Simulation summary

tetragonal SrAgCuGe2 (No. 119) | r2SCAN | V/N: 20 Å³ per atom